## oxygen interstitial near the heterointerface of an amorphous Al2O3 film on amorphous InGaZn4O7, depth of 0.1 Å in amorphous Al2O3 from interface 1, 2 O neighbor(s) in charge state +2, 2 Al and 3 Zn neighbor(s) in charge state -2
HSE06 results
remark: one site in one model; a metastable level; the defect moves or rebonds away from this site; not converged with the cell's size; this method missed its lab check
transition level above valence band of amorphous InGaZn4O7 (0/-1): 1.46 eV
transition level below conduction band of amorphous InGaZn4O7 (0/-1): 1.01 eV
transition level above valence band of amorphous Al2O3 (0/-1): 1.32 eV
transition level below conduction band of amorphous Al2O3 (0/-1): 4.12 eV